DFT results

formula	system	functional	remark	result
adsorbate-free In2O3(111) in the bixbyite structure	surface In atom (bonded to 5 O, and to O of the adsorbate; 0.8 Å below the adsorbate-free surface's top heavy atom; one of 2 alike) beside intact adsorbed HCOOH, adsorption density 0.56 nm⁻²	PBEsol ΔSCF on r2SCAN+rVV10 geometries	its calibration, in a metal, may not carry over; at best metastable, as a reacted form is lower; a bond of the surface opens	core-level In 3d5/2 binding energy (from the vacuum level of the adsorbate-free surface, calibrated to one measured line) 449.08 eV
the reaction Si2H6* + Br* → SiH3SiH2* + HBr* on Si-terminated Mo3Si(110) precovered with 7.4 Br per nm²	1.35 nm² cell	optB88-vdW//rev-vdW-DF2	not checked against measurements; the layer rearranges into a higher form than its reference, and a lower one may exist; an adsorbed state may be short-lived	reaction energy (each species adsorbed separately) 0.36 eV
clean W(110) surface	surface W atom (bonded to 10 W, and to I of the adsorbate; level with the adsorbate-free surface's top heavy atom; one of 6 alike) beside reacted TiI4 (split into I3Ti (on W) and I (on W)), adsorption density 0.88 nm⁻²	PBEsol ΔSCF on r2SCAN+rVV10 geometries	its lab check passed, but had no case like this; other products may be lower	core-level W 4f7/2 binding energy (from the Fermi level, calibrated to one measured line) 31.18 eV; core-level W 4f7/2 binding-energy shift (relative to the substrate's own line) -0.21 eV
amorphous indium-zinc oxide (1:3 In:Zn)	H atom (of a hydroxyl; nearest O at 0.968 and 2.50 Å; its O has Zn at 2.00 Å (which has 4 O), Zn at 2.01 Å (4 O), Zn at 2.07 Å (5 O)) at an O vacancy holding two H (charge +2; as one H on metal and a hydroxyl; the missing O was bonded to 3 In and 1 Zn; nearest metals Zn at 1.7 Å, In at 2.0 Å, In at 2.6 Å, In at 3.0 Å and In at 3.6 Å)	r²SCAN	such values missed their lab check, which had only other elements; a learned potential made the glass	quadrupole coupling C_Q of ²H 0.295 MHz; field-gradient asymmetry η 0.01